Computed values

According to transition-state theory on optB88-vdW//r2SCAN+rVV10 (no better than guessing on published processes), the initial uptake of bis(ethylcyclopentadienyl)ruthenium after the inhibitor aniline (100 Pa; a full layer wherever it stays) on bare Ru(0001) versus 4H-SiC(0001), with one OH on each top Si atom (gas-phase precursor at a pressure of 10 Pa) (remark: r2SCAN+rVV10 missed its lab check on sticking probabilities; first steps on ideal surfaces, not a film's selectivity; this approach missed its lab check on selectivity; uptake on Ru(0001) may be too high; uptake on hydroxylated SiC may be too high) has a log10 of the uptake rate on Ru(0001) over that on hydroxylated SiC (150 °C) of 26.8, a log10 of the uptake rate on Ru(0001) over that on hydroxylated SiC (250 °C) of 22.9 and a log10 of the uptake rate on Ru(0001) over that on hydroxylated SiC (350 °C) of 20.1.